DFT results

Co1 Ga6 Ir1 [Pmn2₁, #31] by DFT (LDA) (remark: doubtful: it includes the strain energy of another functional's geometry) => mixing enthalpy with respect to P42/mnm IrGa₃ and P42/mnm CoGa₃ -5.423 meV atom⁻¹